formula	symmetry	case	theory	remark	result
tetragonal Hf3NbO8 (hafnium niobium oxide)	P-4m2	-1% biaxial strain parallel to (001)	r2SCAN meta-GGA	doubtful: it includes the strain energy of another functional's geometry	E_strained − E_unstrained -1.726 meV/atom
cubic ordered Mg0.5Zn0.5Al2O4	F-43m	uniaxial strain ∥ [001]: -1%	MACE-MPA-0 (machine-learned potential)	-	E_strained − E_unstrained 0.518 meV/atom; applied uniaxial stress (σ > 0 for tension) -1.686 GPa
tetragonal MnO (manganese oxide)	I-4m2	-0.75% biaxial strain parallel to (001)	SevenNet-0 (machine-learned potential)	doubtful: it relaxed to a cell whose proportions differ from the given one's by over 8%	E_strained − E_unstrained 0.383 meV/atom; mean in-plane stress (negative in compression) -0.577 GPa
NiAs-type MoN	P63/mmc	+2.25% biaxial strain in the (0001) plane, other dimensions held	PET-OMat-S (machine-learned potential)	-	E_strained − E_unstrained 21.48 meV/atom; mean in-plane stress (negative in compression) 14.30 GPa